First-principles data

Task: estimate the HSE06@PBE result for a neutral O vacancy (site 2 of 4) in LaYNb2O8 (C2) (24-atom cell).
Answer: theoretical widest gap in the density of states around EF 3.496 eV and theoretical energy gap between occupied and unoccupied states 1.870 eV

Task: estimate the HSE06@PBE result for a neutral O vacancy (site 4 of 6) in Mg3CdZn4O8 (Pm, #6) (cell size N_atoms = 32).
Answer: theoretical widest gap in the density of states around EF 2.705 eV and theoretical energy gap between occupied and unoccupied states 2.705 eV

Task: estimate the HSE06@PBE result for ordered W0.75Mo0.25O3 (Pmm2, #25).
Answer: theoretical widest gap in the density of states around EF 1.968 eV and theoretical energy gap between occupied and unoccupied states 1.968 eV

Task: estimate the PBE0@PBE result for the neutral H interstitial in gahnite (ZnAl2O4) (cell size N_atoms = 28) (remark: doubtful).
Answer: theoretical widest gap in the density of states around EF 2.839 eV